{"compound": "baddeleyite (ZrO2)", "system": "pair made of an O vacancy and a Ge-for-Zr substitution, charge -2, on the O site with 3 Zr at 2.05 to 2.16 Å, atom: Zr with 6 O at 2.05 to 2.30 Å, 2.2 Å from the defect", "method": "PBEsol ΔSCF on r²SCAN geometries", "remark": "such values missed their lab check, which had only other elements; less sure, as charge may have moved towards the hole", "ΔBE(Zr 3d) vs. defect-free bulk [eV]": -1.36}
{"compound": "the product complex of the gas-phase ligand exchange AlCl3 + Al(CH3)3 → Al(CH3)Cl2 + Al(CH3)2Cl", "system": "singlet", "method": "ωB97X-D3(BJ)", "S_rel (298 K, 1 bar, separated reactants as zero) [J/(mol K)]": -162.6, "Cl–Al distance for the extra bond between the two reactants [angstrom]": 2.31, "Cl–Al Mayer BO (additional inter-reactant bond)": 0.59, "Hirshfeld partial charge summed over the first reactant's atoms [e]": 0.05}